DFT results

bare cubic TaN(100), distorted, adsorbed atomic O, coverage 0.65 per nm² by r2SCAN on r2SCAN+rVV10 geometries (remark: the thin slab distorts; the surface is metastable, as it has a lower form; a lower magnetic state wasn't used; a bond of the surface opens) → work function Φ of the adsorbate/substrate system 3.47 eV